Computed values

Compound, Symmetry, Case, Functional, Result
alpha-quartz germanium dioxide, -, "neutral O interstitial (O_i), supercell of 27 atoms, under germanium-rich conditions", SevenNet-0+D3(BJ) (machine-learned potential), formation energy E_f 4.62 eV
CoCu3, Fm-3m, "(110) surface, 6.1 Å film", DFT-PBE, total magnetic moment per atom 0.41 μB/atom